RbCdInIBr$_{5}$ (P1)
functional: r2SCAN
remark: doubtful: the cell and its end members may not have kept one structure
ΔH$_{mix}$ relative to RbCdInBr$_{6}$ (P312) and RbCdInI$_{6}$ (P312): -1.565 meV per atom

RbCdInI$_{4}$Br$_{2}$ (C2)
functional: LAK
remark: doubtful: it includes the strain energy of another functional's geometry
ΔH$_{mix}$ relative to RbCdInBr$_{6}$ (P312) and RbCdInI$_{6}$ (P312): -1.938 meV per atom